Simulation summary

## amorphous WO3 network, one Ar atom, static geometry at the minimum-energy site of one simulation cell, centre 3.17 Å from the closest atom of the guest-free glass, closest contact Ar···O = 3.24 Å
r2SCAN+rVV10 results
remark: a learned potential made the glass; its cells are open ones, with large voids
Bader effective charge of argon: 0.01 e
displacement of the most displaced atom of the amorphous host: 0.07 angstrom
distortion energy of the glass matrix: 0.01 eV